First-principles data

Calculations on Hf6C2B (P-31m) (P-31m order with 33% unlike pairs) with SevenNet-0 (machine-learned potential) yield a volume of 16.9 Å³ per atom.
Calculations on NdBiSbO$_4$I (I4/mmm, tetragonal) with PBEsol+SOC yield a computed band gap of 0.00 eV.
With r2SCAN meta-GGA, we obtain for NbMoSiC3 (P3m1) (P3m1 order with 14% unlike pairs) a density of states within about 0.4 eV of the Fermi level of 0.340 states/eV per atom.
With r2SCAN meta-GGA, we obtain for magnesium gold antimonide (MgAuSb) (F-43m, cubic) ((001)-plane biaxial strain: +1%) (remark: without LO-TO splitting) a highest zone-center phonon frequency of 198 cm⁻¹.